A neutral S vacancy (site 1 of 6) in Cd2HgS3 [P3m1] (36-atom cell, from the pure elements) was studied in GGA-PBE (remark: doubtful: it includes the strain energy of another functional's geometry), where its ΔEf equals 2.36 eV.
Within GGA-PBEsol, a neutral Cu self-interstitial (Cu(i)) in Al-Cu compound Al2Cu [P-3m1] (+2% equibiaxial strain in (0001) ∥ cubic {111}, supercell size: 27 atoms, μ at the Al-rich limit) (remark: doubtful) is found to have a ΔEf of 1.60 eV.
A neutral W vacancy (next to 4 Ge and 6 Si) in WGeSi [Cmmm] (36-atom cell, from the pure elements) was studied in MACE-MPA-0 (machine-learned potential), where its ΔEf equals 2.34 eV.
A neutral Sb vacancy (V(Sb)) (site 3 of 5) in ordered In0.2Ga0.6Al0.2Sb [Imm2] (30-atom supercell, referenced to the pure elements) was studied in GGA-PBE, where its ΔEf equals 2.84 eV.
A neutral Ga interstitial in Ga3AlAs4 [Amm2] (32-atom cell, from the pure elements) was studied in DFT-LDA (remark: doubtful: it includes the strain energy of another functional's geometry), where its ΔEf equals 2.84 eV.
A neutral Si vacancy in chalcopyrite ZnSiAs2 [I-42d] (under -1% of biaxial strain in the (001) plane (on the ordered crystal's own axes), 32-atom cell, from the pure elements) was studied in GGA-PBE (remark: doubtful: it includes the strain energy of another functional's geometry), where its ΔEf equals 2.56 eV.
Within PBE+D3(BJ), a neutral S vacancy (V(S)) (site 1 of 3) in NbMo2S3Se3 [P3m1] (36-atom supercell, referenced to the pure elements) is found to have a ΔEf of 3.15 eV.
Within SevenNet-l3i5 (machine-learned potential), a neutral As vacancy (V(As)) in TiAsCl [P3m1] (referenced to the elemental phases, 27 atoms per supercell, biaxial ε∥ = +1% in (0001)) (remark: doubtful: it includes the strain energy of another functional's geometry) is found to have a ΔEf of 0.41 eV.
Within GGA-PBE, a neutral Si vacancy (V(Si)) in FeB-type HfSi (supercell of 32 atoms, under silicon-rich conditions) is found to have a ΔEf of 2.52 eV.
Neutral antisite Sc on the Mg sublattice (Sc(Mg)) in magnesium scandium sulfide (MgSc2S4) [Fd-3m] (28-atom supercell, referenced to the pure elements) was studied in r²SCAN, where its ΔEf equals -0.18 eV.
A neutral As vacancy (V(As)) in ordered CdAs0.5P1.5 [C2] (24-atom supercell, referenced to the pure elements) was studied in r²SCAN (remark: doubtful: it includes the strain energy of another functional's geometry), where its ΔEf equals 2.20 eV.
Within SevenNet-0 (machine-learned potential), a neutral Cd vacancy (V(Cd)) (site 2 of 2) in ordered Cd0.4Hg0.2Zn0.4S [R3m] (30-atom supercell, referenced to the pure elements) is found to have a ΔEf of 2.96 eV.
A neutral Sb vacancy (V(Sb)) in ordered InAs0.5Sb0.5 [P-4m2] (32-atom supercell, referenced to the pure elements) was studied in PBE+D3 (remark: doubtful: it includes the strain energy of another functional's geometry), where its ΔEf equals 1.73 eV.
Within DFT-LDA, neutral Cu in an interstitial position (Cu(i)) in BiAsO4 [I4_1/a] (24-atom supercell, referenced to the pure elements) (remark: doubtful: it includes the strain energy of another functional's geometry) is found to have a ΔEf of 3.09 eV.
A neutral S vacancy (V(S)) in barium sulfide (BaS2) [C2/c] (supercell of 24 atoms, under sulfur-rich conditions) was studied in MACE-MPA-0+D3(BJ) (machine-learned potential), where its ΔEf equals 0.96 eV.
Within GGA-PBEsol, a neutral Pt self-interstitial (Pt(i)) in platinum telluride (PtTe) [R-3m] (supercell of 28 atoms, under tellurium-rich conditions) is found to have a ΔEf of 1.18 eV.
A neutral Cu vacancy in Cu2O [P42/nnm] (under +0.8% of biaxial strain in the (001) plane, 24-atom cell, Cu-rich) was studied in GGA-PBEsol, where its ΔEf equals 0.53 eV.
Within MACE-MPA-0 (machine-learned potential), a neutral Mo vacancy (site 1 of 2) in WMoN2 [P3m1] (under -2% of biaxial strain in the (0001) plane, 32-atom cell, from the pure elements) is found to have a ΔEf of 0.84 eV.
Within MACE-MPA-0 (machine-learned potential), a neutral As vacancy (V(As)) (site 2 of 4) in GaAl2BAs4 [Pm] (32-atom supercell, referenced to the pure elements) is found to have a ΔEf of 2.74 eV.
Within GGA-PBEsol, a neutral Zn vacancy (V(Zn)) (site 4 of 4) in magnesium zinc oxide (MgZn2O3) [P3m1] (36-atom supercell, referenced to the pure elements) is found to have a ΔEf of 5.54 eV.
Within PET-OMat-S+D3(BJ) (machine-learned potential), a neutral Se interstitial in Sn2SSe3 [Pm] (24-atom cell, from the pure elements) is found to have a ΔEf of 1.24 eV.
Within GGA-PBE, a neutral Si-on-Ti antisite (site 2 of 2) in TiSiC2 [P3m1] (32-atom cell, from the pure elements) is found to have a ΔEf of 0.39 eV.
Within r²SCAN, a neutral Sb vacancy in Tl3SbS3 [R3m] (28-atom cell, from the pure elements) is found to have a ΔEf of 3.57 eV.
A neutral Ti vacancy (V(Ti)) (next to 6 N) in Ti4CN3 [Pm-3m] (32-atom supercell, referenced to the pure elements) was studied in MACE-MPA-0 (machine-learned potential), where its ΔEf equals 4.08 eV.
Within PET-OMat-S (machine-learned potential), neutral antisite Mo on the Se sublattice (Mo(Se)) (site 1 of 4) in ordered W0.25Mo0.75Se2 [P-6m2] (36-atom supercell, referenced to the pure elements) (remark: doubtful: it includes the strain energy of another functional's geometry) is found to have a ΔEf of 4.46 eV.
A neutral Ga vacancy (site 4 of 4) in InGa4Al2Sb7 [P1] (28-atom cell, from the pure elements) was studied in MACE-MPA-0 (machine-learned potential), where its ΔEf equals 1.53 eV.
A neutral Si vacancy (V(Si)) in ordered Sn0.25Si0.25Ge0.5 [I-42d] (referenced to the elemental phases, 32 atoms per supercell, biaxial ε∥ = -3% in (001)) was studied in GGA-PBEsol, where its ΔEf equals 1.53 eV.
A neutral Sn vacancy (V(Sn)) in SnSb2S2Te2 [R3m] (28-atom supercell, referenced to the pure elements) was studied in revTPSS (remark: doubtful: it includes the strain energy of another functional's geometry), where its ΔEf equals 1.75 eV.
Neutral Li in an interstitial position (Li(i)) in Pb7S2Te5 [C2/m] (42-atom supercell, referenced to the pure elements) was studied in MACE-MPA-0 (machine-learned potential), where its ΔEf equals -0.71 eV.
Within GGA-PBEsol, a neutral Os vacancy (V(Os)) in titanium osmium phosphide (TiOsP) [P31m] (27-atom supercell, referenced to the pure elements) is found to have a ΔEf of 0.80 eV.
Neutral Cu in an interstitial position (Cu(i)) in SnPbGe2Se4 [Pm] (32-atom supercell, referenced to the pure elements) was studied in DFT-LDA, where its ΔEf equals 0.87 eV.
Within GGA-PBEsol, a neutral Cu vacancy (V(Cu)) in CuInSSe [Pmm2] (32-atom supercell, referenced to the pure elements) is found to have a ΔEf of 0.57 eV.